First-principles data

r²SCAN run on D019 WIr3, +1.6% biaxial strain in the (11-20) plane, other dimensions held finished: average nearest-neighbor distance ⟨d_NN⟩ = 2.751 Å, d_min(W–first shell) = 2.753 Å, maximum first-shell bond length around tungsten = 2.796 Å
PBEsol run on TiRu (Pm-3m), on the lattice of TiCo finished: average nearest-neighbor distance ⟨d_NN⟩ = 2.545 Å, ⟨d_NN⟩ (Ru site, 8-fold coordination) = 2.545 Å
r²SCAN run on tungstic oxide (WO3) (P-42_1m, No. 113), -2.4% uniaxial strain along [001], other dimensions held finished: average nearest-neighbor distance ⟨d_NN⟩ = 1.800 Å, d_min(W–first shell) = 1.796 Å, maximum first-shell bond length around tungsten = 2.020 Å
PBEsol run on Mn12Sn5 (R32, No. 155), on the lattice of Mn12Ge5 finished: average nearest-neighbor distance ⟨d_NN⟩ = 2.376 Å, average distance from the Sn site to the atoms in its nearest-neighbour shell = 2.575 Å
r²SCAN run on bcc tantalum metal, +1% biaxial strain in the (111) plane, other dimensions held finished: average nearest-neighbor distance ⟨d_NN⟩ = 2.862 Å, d_min(Ta–first shell) = 2.862 Å, maximum first-shell bond length around tantalum = 2.887 Å
r²SCAN run on La2Ti2HfZrPt4 (C222, No. 21), on the lattice of La2Sc2HfZrPt4 finished: average nearest-neighbor distance ⟨d_NN⟩ = 2.827 Å, ⟨d_NN⟩ (Ti site, 4-fold coordination) = 2.662 Å
r²SCAN run on Ga7As6Sb (R3m, No. 160), on the lattice of Ga7P6Sb finished: average nearest-neighbor distance ⟨d_NN⟩ = 2.386 Å, ⟨d_NN⟩ (As site, 4-fold coordination) = 2.388 Å
r²SCAN run on Zr6IrCo (I4/mmm, No. 139), on the lattice of Ti6IrCo finished: average nearest-neighbor distance ⟨d_NN⟩ = 2.688 Å, average distance from the Zr site to the atoms in its nearest-neighbour shell = 2.898 Å
PBEsol run on SbAuF6 (R-3, No. 148), on the lattice of RuAuF6 finished: average nearest-neighbor distance ⟨d_NN⟩ = 1.980 Å, ⟨d_NN⟩ (Sb site, 6-fold coordination) = 1.916 Å
HSE06 run on CdSnZn2Te4 (I-4), +1.5% biaxial strain in the (001) plane, other dimensions held finished: average nearest-neighbor distance ⟨d_NN⟩ = 2.774 Å, d_min(Cd–first shell) = 2.901 Å, maximum first-shell bond length around cadmium = 2.901 Å
r²SCAN run on Ca3Au2AgTl3 (P-62m, No. 189), +3% biaxial strain in the (0001) plane, other dimensions held finished: average nearest-neighbor distance ⟨d_NN⟩ = 3.072 Å, d_min(Ca–first shell) = 3.199 Å, maximum first-shell bond length around calcium = 3.856 Å
HSE06 run on theta-aluminium oxide, +3.38% shear strain between [100] and [010] finished: average nearest-neighbor distance ⟨d_NN⟩ = 1.784 Å, d_min(Al–first shell) = 1.751 Å, maximum first-shell bond length around aluminum = 2.013 Å
HSE06 run on hafnium orthosilicate (HfSiO4) (I4_1/amd, No. 141), +1% biaxial strain in the (001) plane, other dimensions held finished: average nearest-neighbor distance ⟨d_NN⟩ = 1.712 Å, d_min(Hf–first shell) = 2.135 Å, maximum first-shell bond length around hafnium = 2.250 Å
r²SCAN run on Ti6CSe2 (C2/m, No. 12), -3.6% biaxial strain in the (001) plane, other dimensions held finished: average nearest-neighbor distance ⟨d_NN⟩ = 2.279 Å, d_min(Ti–first shell) = 2.093 Å, maximum first-shell bond length around titanium = 2.620 Å
r²SCAN run on LaGaB2O6 (R-3, No. 148), on the lattice of YGaB2O6 finished: average nearest-neighbor distance ⟨d_NN⟩ = 1.520 Å, ⟨d_NN⟩ (La site, 6-fold coordination) = 2.390 Å
r²SCAN run on Al3Mo2Cu (P4/mmm, No. 123), on the lattice of Ti3Mo2Cu finished: average nearest-neighbor distance ⟨d_NN⟩ = 2.694 Å, ⟨d_NN⟩ (Al site, 14-fold coordination) = 2.891 Å